Calculated properties

α-cristobalite SiO2(101) with 4.9 single silanols per nm², band of the bend of OH bonded to Al (mixed with the motion of the slab's own bonds; the lower in wavenumber of 2 such; one mode per cell) at the reacting site before the step Al-O-H* + HfCl4 → Al-O-HfCl3* + HCl (earlier: AlMe3 monomer binds at O-H and loses Me as CH4, then H2O replaces the grafted group's Me with OH, releasing CH4 (twice)), 1.6 nm² cell | r2SCAN+rVV10 (remark: not checked against measurements; less sure, as it couples to atoms that were held) | infrared intensity (per cell, field normal to the surface): 0.0 km/mol
cassiterite (tin dioxide), interstitial sulfur, in the lowest form on its migration path | PBEsol (remark: a rival form or path lies close; not checked against measurements) | lowest principal value of the elastic dipole (positive if it expands the crystal) (charge +2, Fermi level at the valence band top): 15.0 eV | middle principal value of the elastic dipole (positive if it expands the crystal) (charge +2, Fermi level at the valence band top): 19.8 eV | highest principal value of the elastic dipole (positive if it expands the crystal) (charge +2, Fermi level at the valence band top): 25.2 eV
gaseous ZrCl3(acac), name: (acetylacetonato)trichlorozirconium | binary-encounter-Bethe (BEB) theory on G0W0 levels//ωB97X-D3(BJ) (remark: not checked against measurements) | peak total electron-impact ionization cross section: 29.7 Å² | electron energy at the peak of the ionization cross section: 74 eV
Cl-terminated Si0.5Ge0.5(100)-(2×1) surface with one Cl per dimer atom, etch step H(g) → H (on its neighbour Si), with the surface's Si-Si parted (the first reaction of H• near the Si-Si back bond of (*Ge)(*GeCl)(*Si)SiCl), 1.22 nm² cell | transition-state theory on HSE06-D3(BJ)//r2SCAN+rVV10 with a ωB97M-V cluster correction (remark: r2SCAN+rVV10 missed its lab check on barriers; a lower path may exist; another bond may react more easily; one random arrangement of the alloy; semilocal DFT tends to lower or remove radicals' barriers; the saddle may be that of another motion) | log10 of the rate of crossing the barrier in s⁻¹ (from the gas at 1 Torr, per free site, 25 °C): 3.8 | log10 of the rate of crossing the barrier in s⁻¹ (from the gas at 1 Torr, per free site, 250 °C): 4.4 | log10 of the rate of crossing the barrier in s⁻¹ (from the gas at 1 Torr, per free site, 600 °C): 4.8
a-In–Ga–Zn–O with cation ratio In:Ga:Zn = 3:1:1, H atom (of a hydroxyl; nearest O at 0.999 and 1.60 Å; its O has Zn at 1.91 Å (which has 5 O), In at 2.15 Å (6 O), In at 2.59 Å (6 O)) at interstitial H (charge -1; as a hydroxyl; nearest metals Zn at 2.3 Å, In at 2.4 Å, In at 2.5 Å, In at 3.0 Å and In at 3.2 Å) | HSE06 on r2SCAN geometries (remark: such values missed their lab check, which had only other elements; a learned potential made the glass; it may ionize in a larger cell; metals trap two of the electrons, and in HSE06 such forms are almost never as stable as charge +1) | quadrupole coupling C_Q of ²H: 0.189 MHz | field-gradient asymmetry η: 0.08
non-crystalline Si2N2O, reaction Si-N + H2S → Si-SH + H-N of one molecule with one Si-N bond, at one 1.87 Å bond picked for a low transition state and for a low product, with the attacked Si bonded to 1 O and 3 N, and the leaving N to 3 Si at angles of 89° and 153° to the bond, in the product | r2SCAN+rVV10 (remark: a learned potential made the glass) | Bader charge of the attacked Si: 3.04 e | Bader charge of the leaving N: -2.02 e | Bader charge of the molecule's S: -0.61 e | Bader charge of the transferred H: 0.46 e
hydroxylated m-HfO2(001) at a bridging OH coverage of 7.6 nm⁻², Ta atom (in C12H29N3Ta; bonded to 3 N, and to 3 O of the surface) of the adsorbed product of the step O-H* + Ta(NtBu)(NEt2)3 → O-Ta(NtBu)(NEt2)2* + HNEt2, coverage 0.95 per nm² | r2SCAN ΔSCF on r2SCAN+rVV10 geometries (remark: not checked against measurements; the product may have lower forms; less sure for a transition metal in a compound) | core-level Ta 4f7/2 binding-energy shift (relative to Ta bonded to 4 N in gaseous Ta(NtBu)(NEt2)3): 0.48 eV | initial-state part of the Ta 4f7/2 shift (relative to Ta bonded to 4 N in gaseous Ta(NtBu)(NEt2)3): 1.30 eV | final-state (screening) part of the Ta 4f7/2 shift (relative to Ta bonded to 4 N in gaseous Ta(NtBu)(NEt2)3): -0.82 eV
antiferroelectric lead zirconate, interstitial copper | HSE06 (remark: a lower state may be missing; the carriers may be the host's own; this method missed its lab check on levels) | emission width at 300 K (electron capture at charge +2): 0.77 eV